* Fr₂VTeSe₂ in C2/m, #12: r2SCAN+rVV10 distance to the next valence band of its spin 0.00 eV
* Tl2CrZr2S6 in C2/m: r2SCAN meta-GGA distance to the next valence band of its spin 1.22 eV
* TlBa₂FeO₅ in Cmc2₁, #36: r2SCAN+U distance to the next valence band of its spin 0.00 eV
* CaRu2O6 in P-31m: r2SCAN meta-GGA distance to the next valence band of its spin 0.00 eV
* La₃MoO₇ in Cmcm, #63: r2SCAN+U distance to the next valence band of its spin 0.02 eV
* LiScPu₂O₈ in Cmmm, #65: r2SCAN meta-GGA distance to the next valence band of its spin 0.02 eV
* Rb₃RuOF₅ in I4mm, #107: r2SCAN meta-GGA distance to the next valence band of its spin 0.36 eV
* K₂Na₄Fe₂O₅ in P4₂/mnm, #136: r2SCAN+U distance to the next valence band of its spin 0.00 eV
* MgZrV₂O₆ in P1, #1: r2SCAN+U distance to the next valence band of its spin 0.04 eV
* CsKRhCl₆ in P312, #149: r2SCAN+rVV10 distance to the next valence band of its spin 0.01 eV
* KNaCo₂Br₈ in P1, #1: r2SCAN+U+rVV10 distance to the next valence band of its spin 0.00 eV
* C₅H₈Cl₃MnNO in P2₁/c, #14: r2SCAN+rVV10 distance to the next valence band of its spin 0.00 eV
* Cs₂CrVBr₆ in C2/m, #12: r2SCAN+U+rVV10 distance to the next valence band of its spin 0.28 eV
* copper tetraborate (CuB₄O₇) in Cmcm, #63: r2SCAN meta-GGA distance to the next valence band of its spin 0.04 eV
* EuYCuSeS₂ in Cmcm, #63: r2SCAN meta-GGA distance to the next valence band of its spin 0.00 eV, distance to the valence top of the other spin 1.22 eV
* BaLa₂CoO₅ in Immm, #71: r2SCAN+U distance to the next valence band of its spin 0.20 eV
* MnWN₂ in Pbcm, #57: r2SCAN meta-GGA distance to the next valence band of its spin 0.24 eV
* HfNbO₄ in I4₁md, #109: r2SCAN meta-GGA distance to the next valence band of its spin 0.08 eV
* CsTlCoBr₄ in P2₁/m, #11: r2SCAN+U+rVV10 distance to the next valence band of its spin 0.21 eV
* K₃PuP₂S₈ in P2₁/c, #14: r2SCAN+rVV10 distance to the next valence band of its spin 0.03 eV
* MnScN₂ in C2/m, #12: r2SCAN meta-GGA distance to the next valence band of its spin 1.11 eV
* Mn3SnBr8 in R-3m: r2SCAN+U+rVV10 distance to the next valence band of its spin 0.06 eV
* Sr₂BiCu₃O₆ in P4/mmm, #123: r2SCAN meta-GGA distance to the next valence band of its spin 0.00 eV
* NaFeN in P21/c: r2SCAN meta-GGA distance to the next valence band of its spin 0.15 eV
* Sr6Ga2RuO12 in C2/m: r2SCAN meta-GGA distance to the next valence band of its spin 0.00 eV
* Rb₂Ce₂USe₆ in C2/m, #12: r2SCAN+rVV10 distance to the next valence band of its spin 0.00 eV, distance to the valence top of the other spin 1.62 eV
* Rb₂PuO₂Cl₄ in C2/m, #12: r2SCAN+rVV10 distance to the next valence band of its spin 0.33 eV
* Na3USn2S6 in C2/m: r2SCAN meta-GGA distance to the next valence band of its spin 0.00 eV
* InUBr₆ in R3̄, #148: r2SCAN+U distance to the next valence band of its spin 0.05 eV
* KAgFe₂Cl₈ in P3̄m1, #164: r2SCAN+U+rVV10 distance to the next valence band of its spin 0.11 eV
* GdCuS2 in P21/c: r2SCAN meta-GGA distance to the next valence band of its spin 0.02 eV
* BaRuOF₄ in Pbcm, #57: r2SCAN meta-GGA distance to the next valence band of its spin 0.00 eV